Calculated properties

| crystal | symmetry | case | functional | QTAIM charge of the In atom with the defect in the +1 charge state [e] |
|---|---|---|---|---|
| MgZn$_3$Se$_4$ | P$\bar{4}$3m | In atom occupying a Zn lattice site (In$_{\mathrm{Zn}}$), alloy with an ordered atomic arrangement | r2SCAN meta-GGA | 1.18 |